Computed values

compound & system & theory & Sc-P bond length (4 nearest P atoms) [Å] & Sc–P bond-stretching force constant (4 nearest P neighbours) [eV/Å²] \\
\hline
zincblende InP & $\mathrm{Sc_{In}}$ center, uncharged & HSE & 2.56 & 5.9 \\